Simulation summary

With rev-vdW-DF2, we obtain for the reaction CCHO* + O* → CCO* + OH* on Mo(321) (remark: this method missed its lab check) an activation energy relative to the separately adsorbed reactants of 1.60 eV.
With optB88-vdW//rev-vdW-DF2, we obtain for the reaction Ru(dmbd)(CO)3* + O* → Ru(CH3C(CH)C(CH2)CH3)(CO)3* + OH* on Ru(0001) precovered with 5.0 O per nm² (1.59 nm² cell, dmbd: 2,3-dimethylbutadiene) (remark: the same calculation in rev-vdW-DF2 missed its lab check on clean surfaces' barriers) an activation energy relative to the separately adsorbed reactants of 1.40 eV.
With rev-vdW-DF2, we obtain for the reaction Rh(CH2CHCH2)3* + O* → Rh(CH2CHCH2)2* + CH2CHCH2O* on Rh(111) precovered with 5.7 CO per nm² (cell cross-section 1.57 nm^2) (remark: this method missed its lab check on clean surfaces' barriers; the barrier may be too low, as DFT didn't follow the whole path; DFT didn't follow the whole path) an activation energy relative to the separately adsorbed reactants of 1.55 eV and a reverse reaction barrier with respect to separately adsorbed products of 2.99 eV.
With RPBE//rev-vdW-DF2, we obtain for the reaction IrCp(CO)2* + O* → IrCp(CO)* + CO2* on Ir(211) (remark: a pose with a barely broken bond is lower; a lower path, on which other bonds change too, may exist; only an estimate, as no saddle converged) an activation energy relative to the separately adsorbed reactants of 1.92 eV.
Calculations on the reaction MoH2Cp2* + H* → MoH2(Cp)* + CpH* on Si-terminated hexagonal MoSi2(10-11) with RPBE//rev-vdW-DF2 (remark: DFT didn't follow the whole path) yield an activation energy relative to the separately adsorbed reactants of 1.58 eV.
With rev-vdW-DF2, we obtain for the step in which adsorbed NH3 and adsorbed F react to give adsorbed NH2 and adsorbed HF on Co/Si-terminated CoSi(100) (remark: this method missed its lab check) an activation energy relative to the separately adsorbed reactants of 1.31 eV.
Calculations on the surface reaction Al(CH3)2Cl2* + RhCl2* ⟶ Al(CH3)Cl2* + Rh(CH3)Cl2* on the Al/Rh-terminated RhAl(110) slab with RPBE//rev-vdW-DF2 (remark: a lower path, on which other bonds change too, may exist) yield an activation energy relative to the separately adsorbed reactants of 1.23 eV.
With r2SCAN+rVV10//rev-vdW-DF2, we obtain for TiCl4* + AlH3* -> AlH3Cl* + TiCl3* on γ-TiAl(110) with Al termination (remark: the same calculation in rev-vdW-DF2 missed its lab check; the slab's lower magnetic state isn't used) an activation energy relative to the separately adsorbed reactants of 0.42 eV.